Within r²SCAN, monoclinic Ni₇Si₃ (space group C2/m) is found to have a mean energy of a set of vacancies of 0.93 eV. tetragonal Ni₄Co₄Fe (space group I4/mmm) was studied in r²SCAN, where its mean energy of a set of vacancies equals 1.71 eV. Within r²SCAN, cubic Cu₂Mg (space group Fd-3m) is found to have a mean energy of a set of vacancies of 1.23 eV. Within r²SCAN, hexagonal Zn₃Cu₂Sr (space group P6/mmm) is found to have a mean energy of a set of vacancies of 0.99 eV.